Crystal, Symmetry, System, Method, Result
Cu, Fm-3m, "+1.6% biaxial strain in the (001) plane, other dimensions held", LDA, "density of states within about 0.2 eV of the Fermi level 0.291 states/eV per atom; mean Fermi velocity 11.20 10⁵ m/s; energy relative to the unstrained cell 6.654 meV/atom; mean in-plane stress, positive in tension 5.544 GPa"
monoclinic ordered TiSi₀.₆₂₅Ge₀.₃₇₅, #12, -2% biaxial strain in the (100) plane, PBE, volume 15.1 Å³ per atom
Hg2Be3S4Se, R3m, -, PBEsol, volume 18.7 Å³ per atom
orthorhombic zirconium germanate, #65, -, r2SCAN+D3(BJ), lowest optical phonon at the zone centre (negative if imaginary) 126.4 cm⁻¹